Computed values

According to vdW-DF-cx, SnS (P2<sub>1</sub>/m) has a formation energy of -0.5 eV per atom. In experiments on SnS (Pnma), the formation enthalpy is -100 kJ/mol (298 K).
According to DFT (r2SCAN), GaIrTh (P-62m) has a formation energy of -1.0 eV per atom.
According to DFT (r2SCAN), Ta<sub>2</sub>BaO<sub>6</sub> (Pbam) has a formation energy of -3.3 eV per atom.
At the r²SCAN+rVV10 level, IrLiRb<sub>2</sub>H<sub>6</sub> (Fm-3m) shows a formation energy of -0.4 eV per atom.
According to DFT (r2SCAN), ZnHg<sub>2</sub>MgS<sub>4</sub> (Pc) has a formation energy of -0.8 eV per atom.
At the r²SCAN+rVV10 level, PtBaAs (P6<sub>3</sub>/mmc) shows a formation energy of -1.1 eV per atom.
At the r²SCAN+rVV10 level, rock-salt CsF (Fm-3m) shows a formation energy of -2.9 eV per atom. In the lab, it shows a formation enthalpy of -131.7 kcal/mol (NaCl type, 298 K).
According to DFT (r2SCAN), TaTlF<sub>6</sub> (R-3) has a formation energy of -3.2 eV per atom.
At the DFT (r2SCAN) level, InAuDy (P-62m) shows a formation energy of -0.9 eV per atom.
At the HSE06+D3 level, InGa3Te4 (R3m) shows a formation energy of -0.4 eV per atom.
At the r²SCAN+rVV10 level, calcite-type InBO<sub>3</sub> shows a formation energy of -2.3 eV per atom.
At the DFT (r2SCAN) level, AlBeTi<sub>2</sub>B (Pmma) shows a formation energy of -0.5 eV per atom.
At the r²SCAN+rVV10 level, ZrGe<sub>2</sub> (Cmcm) shows a formation energy of -0.7 eV per atom.
At the r²SCAN+rVV10 level, tetragonal NaCaIn2Se4 (I-4m2, #119) shows a formation energy of -1.2 eV per atom.
According to DFT (r2SCAN), RbClO<sub>4</sub> (Pnma) has a formation energy of -0.7 eV per atom. When RbClO4 (Pnma) is measured, the formation enthalpy is -434.4 kJ/mol (orthorhombic, 298 K).
At the DFT (r2SCAN) level, IrLuH<sub>3</sub> (Pm-3m) shows a formation energy of -0.5 eV per atom.
According to r²SCAN+rVV10, FeLiCs<sub>2</sub>Cl<sub>6</sub> (Fm-3m) has a formation energy of -1.9 eV per atom.
At the rev-vdW-DF2 level, AlAgP<sub>2</sub>S<sub>6</sub> (C2) shows a formation energy of -0.5 eV per atom.
At the r²SCAN+rVV10 level, TiTe (P4/nmm) shows a formation energy of -0.8 eV per atom.
According to DFT (r2SCAN), Sn<sub>3</sub>Ba<sub>4</sub>SiO<sub>12</sub> (Im-3m) has a formation energy of -2.5 eV per atom.
According to r²SCAN+rVV10, Bi<sub>2</sub>SnFr<sub>2</sub> (Ibam) has a formation energy of -0.4 eV per atom.
At the r²SCAN+rVV10 level, SbSiSe<sub>3</sub> (R-3) shows a formation energy of -0.4 eV per atom.
According to r²SCAN+D4, Cu4TiS4 (I-42m) has a formation energy of -0.7 eV per atom.
At the DFT (PBEsol) level, Pd<sub>2</sub>MgY<sub>2</sub> (P4/mbm) shows a formation energy of -0.8 eV per atom.
According to r²SCAN+rVV10, LaMo6Se8 (R-3) has a formation energy of -0.9 eV per atom.
At the DFT (r2SCAN) level, YPdH3 (Cmcm) shows a formation energy of -0.6 eV per atom.
According to DFT (r2SCAN), Sn<sub>2</sub>PdYb (Cmcm) has a formation energy of -0.7 eV per atom.
According to DFT (r2SCAN), PtGeO4 (I41md) has a formation energy of -1.2 eV per atom.
According to DFT (r2SCAN), Cd<sub>2</sub>Ba<sub>2</sub>OS<sub>3</sub> (Pmc2<sub>1</sub>) has a formation energy of -1.7 eV per atom.
According to DFT (r2SCAN), SrSnS2 (Pm) has a formation energy of -1.5 eV per atom.
At the DFT (r2SCAN) level, In<sub>2</sub>Pt<sub>3</sub>S<sub>2</sub> (R-3m) shows a formation energy of -0.5 eV per atom.
According to DFT (r2SCAN), Rb<sub>2</sub>MoO<sub>6</sub>Se (Pnma) has a formation energy of -1.8 eV per atom.